## Cs2NiF5 in P4/mmm, -1.2% uniaxial strain along [001]
PET-OMat-S (machine-learned potential) results
highest zone-centre vibration of the computed cell: 543.3 cm⁻¹

## RaAlInBr₆ in R3, no. 146
r2SCAN+D3(BJ) results
highest zone-centre vibration of the computed cell: 378.5 cm⁻¹
energy of mixing from RaIn2Br6 and RaAl2Br6 in the R3 structure: -12.18 meV/atom

## ZnAlBiTe in Cm
r2SCAN meta-GGA results
highest zone-centre vibration of the computed cell: 303.4 cm⁻¹

## La₂NiPtBi₂ in P4̄m2, no. 115
MACE-MPA-0 (machine-learned potential) results
highest zone-centre vibration of the computed cell: 134.0 cm⁻¹
energy of mixing from LaNiBi and LaPtBi in the F-43m structure: 7.812 meV/atom

## TiNbPd₄ in Cmmm, no. 65
PET-MAD-S 1.6 (machine-learned potential) results
highest zone-centre vibration of the computed cell: 251.2 cm⁻¹

## Sr₂SnTe₃ in C2/m, no. 12
r2SCAN meta-GGA results
highest zone-centre vibration of the computed cell: 153.0 cm⁻¹

## Mg₂Cd₂Se₃S in P1, no. 1
r2SCAN meta-GGA results
highest zone-centre vibration of the computed cell: 344.7 cm⁻¹
energy of mixing from MgCdS2 and MgCdSe2 in the P1 structure: 2.112 meV/atom

## CdIr₃ in Imm2, no. 44
MACE-MPA-0 (machine-learned potential) results
highest zone-centre vibration of the computed cell: 191.3 cm⁻¹